| compound | space group | case | functional | strain normal to the (0001) plane [%] |
|---|---|---|---|---|
| 2H-S2Ta | #194 | -0.5% biaxial strain in the (0001) plane | r2SCAN+D3(BJ) | 0.132 |
| Al3As3InSb | #156 | +2% biaxial strain in the (0001) plane | HSE06 | -0.886 |
| HfSn4Se10 | P-3m1 | +0.75% biaxial strain in the (0001) plane | r2SCAN+D3(BJ) | -0.585 |
| Mo3NbSe7Te | #156 | -1% biaxial strain in the (0001) plane | r2SCAN+D3(BJ) | 0.440 |
| Mg6S2SeTe3 | #157 | +0.5% biaxial strain in the (0001) plane | HSE06 | -0.436 |
| MoVTe4 | P-3m1 | -2% biaxial strain in the (0001) plane | r2SCAN+rVV10 | 1.054 |
| GeSiTa4V6 | #164 | +2% biaxial strain in the (0001) plane | r2SCAN | -1.802 |
| S2Se5TeZr4 | #156 | -1.5% biaxial strain in the (0001) plane | r2SCAN+D3(BJ) | 0.706 |
| Hf3Se7SnTe | #156 | +2.4% biaxial strain in the (0001) plane | r2SCAN+rVV10 | -1.405 |
| ZrS2 | P63mc | +0.5% biaxial strain in the (0001) plane | HSE06+D3 | -0.233 |
| Mg3CdZn3O7 | R3m | -2.4% biaxial strain in the (0001) plane | r2SCAN | 1.724 |
| tantalum tungsten vanadium telluride Ta2WVTe8 | #156 | -1.6% biaxial strain in the (0001) plane | r2SCAN+rVV10 | 0.637 |
| zirconium titanium ruthenium nitride Zr2Ti2Ru3N7 | #160 | -1.5% biaxial strain in the (0001) plane | r2SCAN | 1.785 |
| 3R-CS2Ta2 | #166 | +2% biaxial strain in the (0001) plane | r2SCAN+D3(BJ) | -1.371 |
| Ga5In3S3Se5 | #156 | -0.75% biaxial strain in the (0001) plane | r2SCAN+D3(BJ) | 0.441 |
| titanium ruthenium bromide TiRuBr6 | #162 | +0.5% biaxial strain in the (0001) plane | r2SCAN+rVV10 | -0.116 |
| In2SSe | #187 | +1% biaxial strain in the (0001) plane | r2SCAN+D3(BJ) | -0.713 |
| As4Te3 | #166 | -0.8% biaxial strain in the (0001) plane | r2SCAN | 1.737 |
| palladium platinum selenide PdPt3Se8 | #148 | +2.4% biaxial strain in the (0001) plane | r2SCAN | -2.713 |
| Ca2AuO2Cl | R-3m | -1% biaxial strain in the (0001) plane | HSE06 | 0.642 |
| delafossite CuO2Y | #166 | +1% biaxial strain in the (0001) plane | HSE06 | -0.599 |
| cesium cobalt chloride CsCoCl3 | #194 | +1.5% biaxial strain in the (0001) plane | r2SCAN | -0.359 |
| lanthanum nickel oxide LaNiO3 | #167 | +1.5% biaxial strain in the (0001) plane | r2SCAN | -1.182 |